Formula & Symmetry & Functional & Hole effective mass along [010] [mₑ] & Hole eff. mass (18° from ab-plane normal) [mₑ] & Hole effective mass at 18° from the a axis [mₑ] \\
\hline
monoclinic CsRbCN$_{2}$ & Cm & r²SCAN & 0.93 & 3.9 & 22 \\